Computed values

We ran transition-state theory on HSE06-D3(BJ)//r²SCAN+rVV10 on (dimethylamino)trimethylsilane adsorbed on amorphous Al$_{2}$O$_{3}$ film surface with an areal OH density of 7.2/nm² (1.11 nm² cell) (remark: not checked against measurements; one patch of a glass that a learned potential made; the slab has a lower form) and found that its Arrhenius activation energy of molecular desorption (250 °C) is 1.00 eV, its log10 of the rate constant of molecular desorption in s⁻¹ (150 °C) is 8.2, its log10 of the rate constant of molecular desorption in s⁻¹ (250 °C) is 10.5, its log10 of the rate constant of molecular desorption in s⁻¹ (350 °C) is 12.0 and its log10 of the rate constant of molecular desorption in s⁻¹ (450 °C) is 13.1.
We ran transition-state theory on HSE06-D3(BJ)//r²SCAN+rVV10 on MoCl5 adsorbed on chlorinated m-HfO$_{2}$(-111) (2.3 terminal Cl/nm², 6.9 bridging Cl/nm²) (1.31 nm² cell) (remark: not checked against measurements; includes the strain of a crowded layer) and found that its Arrhenius activation energy of molecular desorption (250 °C) is 0.71 eV, its log10 of the rate constant of molecular desorption in s⁻¹ (150 °C) is 8.7, its log10 of the rate constant of molecular desorption in s⁻¹ (250 °C) is 10.4, its log10 of the rate constant of molecular desorption in s⁻¹ (350 °C) is 11.4 and its log10 of the rate constant of molecular desorption in s⁻¹ (450 °C) is 12.2.
When dimethylbis(methylcyclopentadienyl)hafnium adsorbed on a full inhibitor layer of acetic acid (bound by AcOH + OH* → C2H3O2* + H2O; 3.4 per nm²), less one molecule per cell, on amorphous SiO$_{2}$ film surface with an areal OH density of 4.1/nm² (1.45 nm² cell) is calculated with transition-state theory on r²SCAN+rVV10 (remark: not checked against measurements; one patch of a glass that a learned potential made; the slab has a lower form; with estimated vibrations), the Arrhenius activation energy of molecular desorption (250 °C) is 0.69 eV, the log10 of the prefactor of molecular desorption in s⁻¹ (250 °C) is 18.4, the log10 of the rate constant of molecular desorption in s⁻¹ (150 °C) is 10.2, the log10 of the rate constant of molecular desorption in s⁻¹ (250 °C) is 11.8 and the log10 of the rate constant of molecular desorption in s⁻¹ (350 °C) is 12.8.
We ran transition-state theory on optB88-vdW//r²SCAN+rVV10 on RuO4 adsorbed on a full inhibitor layer of butylphosphonic acid (bound by BuPO3H2 → PC4H10O3* + ½ H2; 5.7 per nm²), less one molecule per cell, on bare (0001) face of ruthenium (1.57 nm² cell) (remark: not checked against measurements; it binds more strongly between the inhibitors; the adsorbed precursor is ionized, so this holds only at about one per cell; the reference layer relaxed to a lower form; with estimated vibrations) and found that its Arrhenius activation energy of molecular desorption (250 °C) is 1.39 eV, its log10 of the rate constant of molecular desorption in s⁻¹ (150 °C) is -1.2, its log10 of the rate constant of molecular desorption in s⁻¹ (250 °C) is 2.0 and its log10 of the rate constant of molecular desorption in s⁻¹ (350 °C) is 4.1.
When (cyclopentadienyl)tris(dimethylamido)hafnium adsorbed on a full inhibitor layer of pivalic acid (bound by tBuCOOH + NH2* → C5H9O2* + NH3; 3.4 per nm²), less one molecule per cell, on a-Si$_{3}$N$_{4}$ surface bearing 4.3 NH$_{2}$ groups and 4.3 NH groups per nm² (1.16 nm² cell) is calculated with transition-state theory on HSE06-D3(BJ)//r²SCAN+rVV10 (remark: not checked against measurements; one patch of a glass that a learned potential made; the slab has a lower form; with estimated vibrations), the Arrhenius activation energy of molecular desorption (250 °C) is 0.75 eV, the log10 of the rate constant of molecular desorption in s⁻¹ (150 °C) is 10.2, the log10 of the rate constant of molecular desorption in s⁻¹ (250 °C) is 11.9 and the log10 of the rate constant of molecular desorption in s⁻¹ (350 °C) is 13.0.
We ran transition-state theory on optB88-vdW//r²SCAN+rVV10 on CF3COOH adsorbed on bare (110) face of molybdenum (1.12 nm² cell) (remark: not checked against measurements) and found that its Arrhenius activation energy of molecular desorption (250 °C) is 2.13 eV, its log10 of the rate constant of molecular desorption in s⁻¹ (150 °C) is -6.9, its log10 of the rate constant of molecular desorption in s⁻¹ (250 °C) is -2.0, its log10 of the rate constant of molecular desorption in s⁻¹ (350 °C) is 1.3 and its log10 of the rate constant of molecular desorption in s⁻¹ (450 °C) is 3.6.
We ran transition-state theory on r²SCAN+rVV10 on WCl5 adsorbed on bare (110) face of tungsten (1.13 nm² cell) (remark: a lower, reacted state exists) and found that its Arrhenius activation energy of molecular desorption (250 °C) is 6.03 eV, its log10 of the prefactor of molecular desorption in s⁻¹ (250 °C) is 18.4, its log10 of the rate constant of molecular desorption in s⁻¹ (150 °C) is -53.5, its log10 of the rate constant of molecular desorption in s⁻¹ (250 °C) is -39.7, its log10 of the rate constant of molecular desorption in s⁻¹ (350 °C) is -30.4 and its log10 of the rate constant of molecular desorption in s⁻¹ (450 °C) is -23.7.
We ran transition-state theory on rev-vdW-DF2//r²SCAN+rVV10 on HfCl4 adsorbed on a full inhibitor layer of HCOOH (bound by HCOOH → CHO2* + ½ H2; 6.7 per nm²), less one molecule per cell, on bare (111) face of copper (1.48 nm² cell) (remark: not checked against measurements; with estimated vibrations) and found that its Arrhenius activation energy of molecular desorption (250 °C) is 1.79 eV, its log10 of the rate constant of molecular desorption in s⁻¹ (150 °C) is -4.5, its log10 of the rate constant of molecular desorption in s⁻¹ (250 °C) is -0.4 and its log10 of the rate constant of molecular desorption in s⁻¹ (350 °C) is 2.4.